(011) head-to-tail 90° domain wall in ferroelectric orthorhombic HfO2 (Pca21), a twin that exchanges b and c, by the operation (a,c,-b)
functional: HSE06 on r²SCAN+rVV10 geometries
remark: not checked against measurements
domain wall energy: 593.3 mJ/m²
rigid-wall hopping barrier for one step, O staying in its cation tetrahedron: 118.7 mJ/m²

the 180° domain wall on (110) in polar orthorhombic (Pca21) Hf0.5Zr0.5O2, with the tetragonal pattern kept and the polar layers shifted by half a cell, cations ordered in planes that alternate along b
functional: HSE06 on r²SCAN+rVV10 geometries
remark: not checked against measurements; the cell's two walls differ
domain wall energy: 339.7 mJ/m²
rigid-wall hopping barrier for one step, O staying in its cation tetrahedron: 22.4 mJ/m²

180° ferroelectric domain wall parallel to (010) in the polar orthorhombic (Pca2_1) phase of ZrO2, with the tetragonal pattern reversed and the polar layers in register, which is locally Pbca, strained across the polar axis by 0% along a and +1.5% along b
functional: PBEsol
remark: not checked against measurements
domain wall energy: -3 mJ/m²
rigid-wall hopping barrier for one step, O staying in its cation tetrahedron: 445.9 mJ/m²
polarization change across the domain wall, O staying in its cation tetrahedron: 103.7 μC/cm²

180° domain wall on the (10-10) plane in wurtzite Al0.667Ga0.333N, IDB* zigzag wall, one random alloy configuration, 216-site supercell
functional: LDA on r²SCAN+rVV10 geometries
remark: not checked against measurements
domain wall energy: 296 mJ/m²
mean barrier for sideways motion of the flat domain wall by one step: 567 mJ/m²

180° domain wall on the (11-20) plane in wurtzite SiC, armchair-type inversion domain boundary, (0001) biaxial strain -4%
functional: LDA on r²SCAN+rVV10 geometries
remark: not checked against measurements
domain wall energy: 685.7 mJ/m²
Peierls barrier of the domain wall per unit area: 712.6 mJ/m²

180° domain wall on the (11-20) plane in wurtzite ZnS, armchair-type inversion domain boundary, (0001) biaxial strain -2%
functional: LDA on r²SCAN+rVV10 geometries
remark: not checked against measurements
domain wall energy: 245.2 mJ/m²
Peierls barrier of the domain wall per unit area: 174.7 mJ/m²

180° domain wall on the (31-40) plane in wurtzite LiI, at -3% biaxial strain transverse to the polar axis, IDB* domain wall, kink-to-kink distance 3½ cells, step carried by the kinks already present
functional: HSE06 on r²SCAN+rVV10 geometries
remark: not checked against measurements
domain wall energy: 31.7 mJ/m²
Peierls barrier of the domain wall per unit area: 18.0 mJ/m²

180° domain wall on the (10-10) plane in wurtzite ZnSe, zigzag domain wall with the IDB* atomic structure
functional: HSE06 on r²SCAN+rVV10 geometries
remark: not checked against measurements
domain wall energy: 122.5 mJ/m²
Peierls barrier of the domain wall per unit area: 223.1 mJ/m²

the 180° domain wall on (21-30) in wurtzite Ga0.815Sc0.185N, an IDB* with a kink every 2½ cells, whose step moves those kinks, one random arrangement of 216 sites
functional: PBEsol on r²SCAN+rVV10 geometries
remark: not checked against measurements
domain wall energy: 269 mJ/m²

180° domain wall on (11-20) in R3c LiTaO3, Y domain wall, εxx = εyy = +1% with z along the polar axis
functional: PBEsol
remark: not checked against measurements
domain wall energy: 63.9 mJ/m²
Peierls barrier of the domain wall per unit area: 17.8 mJ/m²
polarization difference across the domain wall: 113.1 μC/cm²

the 180° domain wall on (10-10) in wurtzite Al0.833Sc0.083B0.083N, the zigzag inversion boundary IDB*, one random arrangement of 216 sites
functional: PBEsol on r²SCAN+rVV10 geometries
remark: not checked against measurements; the walls aren't all flat
domain wall energy: 249 mJ/m²
mean barrier for sideways motion of the flat domain wall by one step: 460 mJ/m²

the 180° domain wall on (31-40) in wurtzite BeO, an IDB* with a kink every 3½ cells, whose step moves those kinks, at -4% biaxial strain across the polar axis
functional: PBEsol
remark: not checked against measurements
domain wall energy: 296 mJ/m²
Peierls barrier of the domain wall per unit area: 181.7 mJ/m²
polarization difference across the domain wall: 275.1 μC/cm²